DFT results

α-cristobalite SiO2(101) slab bearing 4.9 single silanols (≡Si-OH) per square nanometer of surface, band of the O-H stretch of weakly hydrogen-bonded OH bonded to Si (the higher in wavenumber of 2 such; 2 modes per cell) at the reacting site before the step O-H* + SiMe3(OEt) → O-SiMe2(OEt)* + CH4, lateral cell size 1.6 nm² by GGA-PBEsol => average interatomic distance in the bonds that stretch 0.979 Å
(-111) facet of monoclinic HfO2 hydroxylated to 2.3 terminal and 2.3 bridging OH sites per nm², band of the S-O stretch of O bonded to S (one mode per cell) at the reacting site after the step OH* + MeSO3H → O3SMe* + H2O, lateral cell size 1.3 nm² by rev-vdW-DF2 (remark: the product may have lower forms) => average interatomic distance in the bonds that stretch 1.459 Å
pristine Ru(0001), band of the C-H stretch of CH3 bonded to C (the lower in wavenumber of 2 such; one mode per cell) at the reacting site after the step AlMe2(OiPr) → AlMe(OiPr)* + Me*, lateral cell size 1.0 nm² by rev-vdW-DF2 (remark: the product may have lower forms) => average interatomic distance in the bonds that stretch 1.111 Å
NH2/NH-terminated β-Si3N4(0001) (6.0 NH2 nm⁻², 6.0 NH nm⁻²), band of the antisymmetric Si-C stretch of CH3 bonded to Si (mixed with the rock of CH3 bonded to Si; the lower in wavenumber of 2 such; one mode per cell) at the reacting site after the step N-H* + SiMe3(NMe2) → N-SiMe2(NMe2)* + CH4, lateral cell size 1.5 nm² by GGA-PBEsol (remark: the product may have lower forms) => average interatomic distance in the bonds that stretch 1.877 Å
H-terminated Si(110) (apart from the reaction site), band of the Si-Cl stretch of Cl bonded to Si (one mode per cell) at the reacting site after the step GeCl4(g) → GeCl3* + Cl* (at two bonded surface atoms (bare Si and bare Si)), lateral cell size 1.3 nm² by r2SCAN+rVV10 (remark: the product may have lower forms) => average interatomic distance in the bonds that stretch 2.079 Å, Cartesian interatomic force constant along the bond 13.2 eV/Å²
amorphous InGaZnO4 with 6.9 OH per nm², band of the O-H stretch of hydrogen-bonded OH bonded to Ga and In (the lower in wavenumber of 2 such; one mode per cell) at the reacting site after the step O-H* + WF6 → O-WF5* + HF, 1.2 nm² cell by GGA-PBEsol (remark: one small patch, and a learned potential made the glass; the product may have lower forms) => average interatomic distance in the bonds that stretch 1.009 Å
pristine Ir(111), band of the antisymmetric Si-C stretch of CH3 bonded to Si (mixed with the rock of CH3 bonded to Si; 2 modes per cell) at the reacting site before the step Cl* + SiMe3* → SiMe3Cl (earlier: SiMe3Cl dissociates at its bond to Cl), lateral cell size 1.0 nm² by r2SCAN+rVV10 => average interatomic distance in the bonds that stretch 1.881 Å, Cartesian interatomic force constant along the bond 13.6 eV/Å², assigned motion's contribution to the vibrational band 53 %
hydroxylated α-Al2O3(0001) with a bridging OH density of 15.3 nm⁻², band of the O-H stretch of hydrogen-bonded OH bonded to two Al (one mode per cell) at the reacting site after the step O-H* + Ru(EtCp)2 → O-Ru(EtCp)* + EtCpH, lateral cell size 1.4 nm² by r2SCAN+rVV10 (remark: the product may have lower forms) => average interatomic distance in the bonds that stretch 0.962 Å, Cartesian interatomic force constant along the bond 47.5 eV/Å², hydrogen-bonding distance r(H···O) 1.96 Å